compound, space group, case, theory, remark, result
La4Au3Pb, Pmm2, on the lattice of La4Au3Ge, PBEsol, -, elastic Debye temperature 119.1 K
CdAuKS2, P2/c, using the KAuCdSe2 cell parameters, r2SCAN, -, elastic Debye temperature 130.3 K
Mg2SnS4, P-3m1, -, PBEsol, -, elastic Debye temperature 324.1 K
CaPbTe2, P4/mmm, -, r2SCAN, -, elastic Debye temperature 204.7 K
InGa3N4, R3m, -, r2SCAN, -, elastic Debye temperature 534.3 K
SnAg2, Cmcm, -, r2SCAN, -, elastic Debye temperature 187.7 K
Zn2SeO, P-4m2, -, LDA, -, elastic Debye temperature 289.5 K
Pd2PtSc, P4/mmm, -, PBEsol, -, elastic Debye temperature 346.4 K
Ta2Si, I4/mmm, -, SOGGA, -, elastic Debye temperature 362.7 K
KH2PO3Se, Cm, -, PBEsol, -, elastic Debye temperature 305.8 K; hole mass (harmonic mean over directions) 4.064 m_e
GaCoPdHf, F-43m, -, PBEsol, -, elastic Debye temperature 206.1 K
ScKTe2, P63/mmc, -, r2SCAN, -, elastic Debye temperature 222.7 K
PbSn3Co2, Fmm2, using the Rh2Sn3Pb cell parameters, r2SCAN, -, elastic Debye temperature 224.4 K
Ti3Si, Fm-3m, -, PBEsol, -, elastic Debye temperature 388.0 K
Al6P4SbAs, C222, -, GFN1-xTB (tight binding), -, elastic Debye temperature 372.8 K
SnCuHf, P63/mmc, -, PET-OMat-S (machine-learned potential), -, elastic Debye temperature 276.9 K
ScAsS4, I-4, -, HSE06, doubtful: it relaxed to a cell whose proportions differ from the given one's by over 8%, elastic Debye temperature 140.5 K
NiMo5Nb6, Immm, -, PBEsol, -, elastic Debye temperature 403.4 K
IrHgS4, P2/m, -, r2SCAN, -, elastic Debye temperature 232.8 K
NaLiV2S4, P-3m1, -, r2SCAN, -, elastic Debye temperature 544.6 K
SrPbSTe, R3m, -, PBEsol, -, elastic Debye temperature 212.2 K
TlNa4Cl5, Immm, -, vdW-DF-cx, -, elastic Debye temperature 225.1 K
BiYNa2Te4, P2/m, -, PBEsol, -, elastic Debye temperature 186.7 K
TiLi2MgS4, I-42m, -, PBEsol, -, elastic Debye temperature 299.6 K